1. low-density non-crystalline InGaZnO4 (mass density 5.24 g/cm³), O atom (of a hydroxyl; neighbours Ga at 1.94 Å (which has 5 O), In at 2.31 Å (6 O); H at 0.968 Å; 0.97 Å from the defect) at interstitial H (charge +1; as a hydroxyl; nearest metals Ga at 2.4 Å, Ga at 2.6 Å, In at 2.8 Å, In at 3.1 Å and Zn at 3.3 Å): r²SCAN (remark: not checked against measurements; a learned potential made the glass; includes a lasting rearrangement of the glass; without the cell's charged background, about 0.2 eV higher per unit of positive charge; with the core hole its sign may differ) initial-state O 1s core-level shift (CLS) from the mean O binding energy in the defect-free film 0.58 eV, initial-state O 1s core-level shift (CLS) from the same atom's binding energy in the pristine structure 0.71 eV
2. amorphous indium gallium zinc oxide with an atomic ratio of In:Ga:Zn = 5:1:3, O atom (bonded to 1 In, 1 Ga and 1 Zn; 3.61 Å from the defect) at interstitial H (charge +1; as a hydroxyl; nearest metals In at 2.5 Å, In at 2.6 Å, Zn at 2.6 Å, In at 2.7 Å and Zn at 2.7 Å): r²SCAN (remark: not checked against measurements; a learned potential made the glass; without the cell's charged background, about 0.2 eV higher per unit of positive charge; with the core hole its sign may differ) initial-state O 1s core-level shift (CLS) from the mean O binding energy in the defect-free film -0.46 eV, initial-state O 1s core-level shift (CLS) from the same atom's binding energy in the pristine structure -0.09 eV
3. amorphous indium gallium zinc oxide with an atomic ratio of In:Ga:Zn = 1:4:1, O atom (bonded to 1 In, 2 Ga and 1 Zn; 2.43 Å from the defect) at an O vacancy holding two H (charge 0; as two H on metals; the missing O was bonded to 1 In, 1 Ga and 1 Zn; nearest metals Ga at 1.7 Å, Zn at 2.1 Å, In at 2.3 Å, Ga at 3.3 Å and Ga at 3.7 Å): r²SCAN (remark: not checked against measurements; a learned potential made the glass; with the core hole its sign may differ) initial-state O 1s core-level shift (CLS) from the mean O binding energy in the defect-free film 0.71 eV, initial-state O 1s core-level shift (CLS) from the same atom's binding energy in the pristine structure 0.13 eV
4. amorphous Ga-Zn mixed oxide with a molar Ga-to-Zn ratio of 1:1, O atom (bonded to 2 Ga and 1 Zn; 2.78 Å from the defect) at interstitial H (charge +1; as a hydroxyl; nearest metals Ga at 2.4 Å, Zn at 2.4 Å, Ga at 2.7 Å, Ga at 2.7 Å and Zn at 2.9 Å): r²SCAN (remark: not checked against measurements; a learned potential made the glass; includes a lasting rearrangement of the glass; without the cell's charged background, about 0.2 eV higher per unit of positive charge; with the core hole its sign may differ) initial-state O 1s core-level shift (CLS) from the mean O binding energy in the defect-free film 0.47 eV, initial-state O 1s core-level shift (CLS) from the same atom's binding energy in the pristine structure 0.08 eV
5. amorphous indium gallium zinc oxide with an atomic ratio of In:Ga:Zn = 2:1:2, O atom (bonded to 1 In, 1 Ga and 2 Zn; to 1 Ga and 2 Zn without the defect; 3.94 Å from the defect) at interstitial H (charge -1; as H on metal; nearest metals Zn at 1.7 Å, Ga at 2.0 Å, Zn at 2.0 Å, Ga at 3.1 Å and Zn at 3.2 Å): r²SCAN (remark: not checked against measurements; a learned potential made the glass; usually not the lowest form at this charge; without the cell's charged background, about 0.2 eV higher per unit of positive charge; with the core hole its sign may differ) initial-state O 1s core-level shift (CLS) from the mean O binding energy in the defect-free film -0.12 eV, initial-state O 1s core-level shift (CLS) from the same atom's binding energy in the pristine structure -0.48 eV
6. amorphous indium gallium zinc oxide with an atomic ratio of In:Ga:Zn = 2:3:1, O atom (bonded to 1 In and 2 Ga; 3.99 Å from the defect) at interstitial H (charge -1; as a hydroxyl; nearest metals Ga at 2.1 Å, Ga at 2.3 Å, In at 2.4 Å, Zn at 2.7 Å and Zn at 3.2 Å): r²SCAN (remark: not checked against measurements; a learned potential made the glass; the structure isn't a minimum in HSE06; metals trap two of the electrons, and in HSE06 such forms are almost never as stable as charge +1; without the cell's charged background, about 0.2 eV higher per unit of positive charge; with the core hole its sign may differ) initial-state O 1s core-level shift (CLS) from the mean O binding energy in the defect-free film -0.29 eV, initial-state O 1s core-level shift (CLS) from the same atom's binding energy in the pristine structure 0.01 eV
7. amorphous Ga-Zn mixed oxide with a molar Ga-to-Zn ratio of 2:1, O atom (bonded to 3 Ga; 3.33 Å from the defect) at an O vacancy (charge +2; the missing O was bonded to 2 Ga and 2 Zn; nearest metals Ga at 2.1 Å, Zn at 2.2 Å, Ga at 2.4 Å, Ga at 3.5 Å and Zn at 3.5 Å): r²SCAN (remark: not checked against measurements; a learned potential made the glass; includes a lasting rearrangement of the glass; without the cell's charged background, about 0.2 eV higher per unit of positive charge; with the core hole its sign may differ) initial-state O 1s core-level shift (CLS) from the mean O binding energy in the defect-free film 0.78 eV, initial-state O 1s core-level shift (CLS) from the same atom's binding energy in the pristine structure 0.62 eV
8. amorphous In-Zn mixed oxide with a molar In-to-Zn ratio of 2:1, O atom (bonded to 2 In and 1 Zn; 2.98 Å from the defect) at an O vacancy holding one H (charge -1; as H on metal; the missing O was bonded to 4 In; nearest metals In at 1.7 Å, In at 2.4 Å, In at 2.5 Å, In at 2.5 Å and Zn at 2.8 Å): r²SCAN (remark: not checked against measurements; a learned potential made the glass; it may ionize in a larger cell; metals trap two of the electrons, and in HSE06 such forms are almost never as stable as charge +1; includes a lasting rearrangement of the glass; without the cell's charged background, about 0.2 eV higher per unit of positive charge; with the core hole its sign may differ) initial-state O 1s core-level shift (CLS) from the mean O binding energy in the defect-free film 0.07 eV, initial-state O 1s core-level shift (CLS) from the same atom's binding energy in the pristine structure 0.03 eV
9. amorphous Ga-Zn oxide (Ga:Zn = 1:2), O atom (neighbours Zn at 1.87 Å (which has 3 O), Zn at 2.01 Å (4 O), Zn at 2.03 Å (3 O), Zn at 2.03 Å (5 O); 2.61 Å from the defect) at an O vacancy holding one H (charge +1; as H on metal; the missing O was bonded to 4 Zn; nearest metals Zn at 1.7 Å, Zn at 1.9 Å, Zn at 2.1 Å, Zn at 2.4 Å and Zn at 3.4 Å): r²SCAN (remark: not checked against measurements; a learned potential made the glass; without the cell's charged background, about 0.2 eV higher per unit of positive charge; with the core hole its sign may differ) initial-state O 1s core-level shift (CLS) from the mean O binding energy in the defect-free film 0.57 eV, initial-state O 1s core-level shift (CLS) from the same atom's binding energy in the pristine structure 0.47 eV
10. amorphous In-Ga oxide (In:Ga = 1:1), O atom (bonded to 1 In and 2 Ga; 2.56 Å from the defect) at an O vacancy with one H 4.3 Å away (charge -1; as H on metal; the missing O was bonded to 1 In and 2 Ga; the metals nearest to the vacant site are Ga at 1.6 Å, Ga at 1.7 Å, In at 1.8 Å, Ga at 2.7 Å and Ga at 4.2 Å): r²SCAN (remark: not checked against measurements; a learned potential made the glass; metals trap two of the electrons, and in HSE06 such forms are almost never as stable as charge +1; without the cell's charged background, about 0.2 eV higher per unit of positive charge; with the core hole its sign may differ) initial-state O 1s core-level shift (CLS) from the mean O binding energy in the defect-free film -0.04 eV, initial-state O 1s core-level shift (CLS) from the same atom's binding energy in the pristine structure -0.17 eV
11. amorphous In-Ga mixed oxide with a molar In-to-Ga ratio of 3:1, O atom (bonded to 3 In and 1 Ga; 3.79 Å from the defect) at an O vacancy with one H 2.3 Å away (charge -1; as H on metal; the missing O was bonded to 3 In; the metals nearest to the vacant site are In at 1.3 Å, In at 2.0 Å, In at 2.5 Å, In at 3.7 Å and In at 3.8 Å): r²SCAN (remark: not checked against measurements; a learned potential made the glass; the structure isn't a minimum in HSE06; it may ionize in a larger cell; metals trap two of the electrons, and in HSE06 such forms are almost never as stable as charge +1; without the cell's charged background, about 0.2 eV higher per unit of positive charge; with the core hole its sign may differ) initial-state O 1s core-level shift (CLS) from the mean O binding energy in the defect-free film 0.08 eV, initial-state O 1s core-level shift (CLS) from the same atom's binding energy in the pristine structure -0.06 eV
12. amorphous In-Ga mixed oxide with a molar In-to-Ga ratio of 1:2, O atom (bonded to 3 Ga; 3.18 Å from the defect) at an O vacancy (charge 0; the missing O was bonded to 2 In and 1 Ga; nearest metals Ga at 1.4 Å, In at 2.1 Å, In at 2.5 Å, Ga at 2.9 Å and Ga at 3.3 Å): r²SCAN (remark: not checked against measurements; a learned potential made the glass; with the core hole its sign may differ) initial-state O 1s core-level shift (CLS) from the mean O binding energy in the defect-free film 0.35 eV, initial-state O 1s core-level shift (CLS) from the same atom's binding energy in the pristine structure 0.12 eV
13. amorphous In-Ga mixed oxide with a molar In-to-Ga ratio of 2:1, O atom (bonded to 3 In and 1 Ga; 2.56 Å from the defect) at an O vacancy holding one H (charge +1; as H on metal; the missing O was bonded to 4 In; nearest metals In at 2.2 Å, In at 2.2 Å, In at 2.5 Å, In at 2.6 Å and Ga at 3.6 Å): r²SCAN (remark: not checked against measurements; a learned potential made the glass; without the cell's charged background, about 0.2 eV higher per unit of positive charge; with the core hole its sign may differ) initial-state O 1s core-level shift (CLS) from the mean O binding energy in the defect-free film 0.46 eV, initial-state O 1s core-level shift (CLS) from the same atom's binding energy in the pristine structure 0.37 eV
14. amorphous indium gallium zinc oxide with an atomic ratio of In:Ga:Zn = 1:2:1, O atom (bonded to 2 In and 2 Zn; 3.44 Å from the defect) at an O vacancy with one H 3.5 Å away (charge -1; as H on metal; the missing O was bonded to 1 In and 2 Ga; the metals nearest to the vacant site are In at 1.5 Å, Ga at 1.7 Å, In at 2.6 Å, Ga at 2.9 Å and Ga at 3.2 Å): r²SCAN (remark: not checked against measurements; a learned potential made the glass; metals trap two of the electrons, and in HSE06 such forms are almost never as stable as charge +1; without the cell's charged background, about 0.2 eV higher per unit of positive charge; with the core hole its sign may differ) initial-state O 1s core-level shift (CLS) from the mean O binding energy in the defect-free film -0.76 eV, initial-state O 1s core-level shift (CLS) from the same atom's binding energy in the pristine structure -0.35 eV
15. amorphous Ga-Zn mixed oxide with a molar Ga-to-Zn ratio of 5:1, O atom (bonded to 3 Ga; 2.83 Å from the defect) at an O vacancy holding one H (charge +1; as H on metal; the missing O was bonded to 3 Ga; nearest metals Ga at 1.9 Å, Ga at 2.0 Å, Ga at 2.1 Å, Ga at 3.0 Å and Ga at 3.5 Å): r²SCAN (remark: not checked against measurements; a learned potential made the glass; without the cell's charged background, about 0.2 eV higher per unit of positive charge; with the core hole its sign may differ) initial-state O 1s core-level shift (CLS) from the mean O binding energy in the defect-free film 0.33 eV, initial-state O 1s core-level shift (CLS) from the same atom's binding energy in the pristine structure 0.34 eV
16. amorphous Ga-Zn mixed oxide with a molar Ga-to-Zn ratio of 1:5, O atom (bonded to 1 Ga and 2 Zn; 2.72 Å from the defect) at an O vacancy (charge 0; the missing O was bonded to 1 Ga and 3 Zn; nearest metals Zn at 1.4 Å, Zn at 1.8 Å, Zn at 1.9 Å, Ga at 3.0 Å and Zn at 3.4 Å): r²SCAN (remark: not checked against measurements; a learned potential made the glass; includes a lasting rearrangement of the glass; with the core hole its sign may differ) initial-state O 1s core-level shift (CLS) from the mean O binding energy in the defect-free film -0.06 eV, initial-state O 1s core-level shift (CLS) from the same atom's binding energy in the pristine structure 0.26 eV